Crystal	Symmetry	Functional	Bulk modulus B0 [GPa]
La2NiZn3	Pmm2	MACE-MPA-0 (machine-learned potential)	49